compound & symmetry & case & functional & volume per atom [A^3/atom] \\
\hline
Y$_3$Sc$_2$AlN$_6$ & P3m1 & +2.4% strain applied along the [11$\bar{2}$0] axis & PET-OMat-S (machine-learned potential) & 12.8 \\